Calculated properties

At the r2SCAN+rVV10 level, K2Se3Sn (space group P-1, No. 2) shows an effective mass of holes at 15° to the a-axis of 0.79 m_e, an effective mass of holes at 3° to the c-axis of 5.5 m_e and an effective hole mass at 3 degrees from the direction perpendicular to the a–c plane of 9.8 m_e.

According to r2SCAN, Ba3SmRu2O9 (space group P63/mmc) has an effective mass of holes in the a–b plane of 12 m_e and a hole effective mass along [001] of 14 m_e.

At the r2SCAN+rVV10 level, Cl6IrPb (space group P-1, No. 2) shows a hole mass 22° off [1−11] of 1.3 m_e, a hole mass 14° off [11−1] of 1.6 m_e and an effective hole mass along a direction 26 degrees from the crystallographic b axis of 14 m_e.

According to r2SCAN, Mo4Na6O21U2 (space group P-1, No. 2) has a hole mass along the a-axis of 5.0 m_e.